{"formula": "RbScCr2O8", "sg": "Pnma", "xc": "DFT-r2SCAN", "minimum chromium–oxygen bond distance d_min [Å]": 1.59, "minimum scandium–oxygen bond distance d_min [Å]": 2.08, "minimum rubidium–oxygen bond distance d_min [Å]": 2.82}